We ran r²SCAN+D3(BJ) on NaLiRaSnSe₄ (I4̄) and found that its formation energy is -1.3 eV per atom.

When CdSiF₆ (R3̄) is calculated with r2SCAN meta-GGA, the volume is 12 Å³ per atom.